compound & theory & remark & shortest distance to an Ir atom at the transition state of the lowest-barrier hop [angstrom] & adatom height at the transition state of the easiest hop, relative to the clean surface's outermost atom [angstrom] & net Bader charge at the saddle point of the lowest-energy hopping path [e] & size of the adatom's Hirshfeld spin moment at the activated state of the easiest hop [μB] \\
\hline
a single Au adatom on Ir(100) & r²SCAN+rVV10 & - & 2.58 & 2.17 & -0.09 & 0.00 \\
a single Co adatom on two layers of pseudomorphic Ir on Rh(111) & PBEsol & the added element's arrangement is assumed & 2.31 & 1.84 & 0.39 & 1.98 \\